First-principles data

crystal	symmetry	theory	ΔH_f [eV/atom]
Fr2NaEuBr6	Fm-3m	r2SCAN+rVV10	-1.9
IrTi3Se8	R-3m, no. 166	r2SCAN+rVV10	-1.0
PdCs2C2	P-3m1, no. 164	DFT-r2SCAN	-0.1
GaCaBa	I4mm, no. 107	DFT-r2SCAN	-0.3
Eu5Li2O8	C2/m, no. 12	DFT-r2SCAN	-2.9
CeRu4Sb12	Im-3	DFT-r2SCAN	-0.4
CuAuSe2S2	P21/m	DFT-r2SCAN	-0.1
RhNa3H6	Pnma, no. 62	DFT-r2SCAN	-0.4
UCs2Cl2F4	C2/m, no. 12	r2SCAN+U	-3.2
PtIrFe2	Cmmm, no. 65	DFT-r2SCAN	-0.3
W2SmLiO8	P-1, no. 2	DFT-r2SCAN	-2.7
In3NiSr3	C2/m, no. 12	DFT-r2SCAN	-0.4